DFT results

crystal  system  theory  remark  smallest principal component of the static permittivity tensor  second-largest eigenvalue of the total (electronic + ionic) dielectric tensor  largest principal component of the total (electronic + ionic) static dielectric tensor
8-formula-unit perovskite BaZrO3 cell containing 1 Ga and 1 Nb in place of Zr atoms  minimum-energy arrangement found, unstressed, SG C2/m, axes of the pseudocubic cell labeled a ≤ b ≤ c, single domain, T = 0 K, fixed strain  r²SCAN+rVV10 with PBEsol's Born charges and ε∞  this method missed its lab check; its symmetry isn't settled; its force constants are noisier than usual  54.1  54.6  66.9
SrZrO3 perovskite with 2 Ga on Zr sites and 1 oxygen vacancy per 8 f.u.  lowest-energy supercell configuration found, free of stress, orthorhombic Amm2, pseudocubic cell edges a ≤ b ≤ c, single domain at 0 K, clamped cell  PBEsol  the same calculation in r2SCAN+rVV10 missed its lab check; the cell is polar, so this may be a frozen ferroelectric's response; its symmetry isn't settled  24.9  37.2  49.3
(110)-oriented BaTiO3/BaSnO3 perovskite superlattice  2 and 2 cation planes in turn, stress-free, space group Pma2, pseudocubic axes a ≤ b, single domain at 0 K and fixed strain  r²SCAN+rVV10 with PBEsol's Born charges and ε∞  this method missed its lab check; the cell is polar, so this may be a frozen ferroelectric's response  19.9  31.8  64.6
perovskite-type SrHfO3 in which germanium replaces 1 of the hafnium atoms in 8 formula units  sp. gr. P-1, zero-stress lattice held fixed, one domain at 0 K, pseudocubic a, b, c from shortest to longest  LDA  the same calculation in r2SCAN+rVV10 missed its lab check; functionals give different space groups  26.4  26.4  39.5
La/Al co-doped BaTiO3 perovskite (3 La replacing Ba and 3 Al replacing Ti per 8 f.u.)  one quasi-random cell, stress-free, space group Cm, pseudocubic axes a ≤ b ≤ c, single domain at 0 K and fixed strain  LDA  the same calculation in r2SCAN+rVV10 missed its lab check; functionals disagree over twofold along one direction; the cell is polar, so this may be a frozen ferroelectric's response  52.8  130  147
(110)-oriented rock-salt MgO/ZnO superlattice  3 and 1 cation planes in turn, stress-free, space group Pmmm, pseudocubic axes a ≤ b, single domain at 0 K and fixed strain  r²SCAN+rVV10 with PBEsol's Born charges and ε∞  not checked against measurements; r2SCAN+rVV10 misses the rise in permittivity seen in real (Be,Mg)O films  11.3  11.7  12.4
CaTiO3 perovskite with 1 Zn on Ti sites and 1 oxygen vacancy per 8 f.u.  stress-free P1 cell, most stable ordering found, pseudocubic frame with a ≤ b ≤ c, single-domain state at 0 K, strain held fixed  PBEsol  the same calculation in r2SCAN+rVV10 missed its lab check; the cell is polar, so this may be a frozen ferroelectric's response; r2SCAN+rVV10 overestimates undoped CaTiO3's permittivity  115  141  181